DFT results

Crystal & Symmetry & System & Method & Result \\
\hline
MgCd$_{3}$S$_{2}$Se$_{2}$ & R3m & +1% biaxial strain in the (0001) plane & PET-MAD-S 1.6 (machine-learned potential) & E$_{strain}$ 1.620 meV per atom; average in-plane stress (σ$_{xx}$ + σ$_{yy}$)/2 (tensile > 0) 1.237 GPa \\
C2I4O2Pt2 & C2/c & at 4 GPa & HSE06+D3 & calculated minimum direct band gap 2.381 eV \\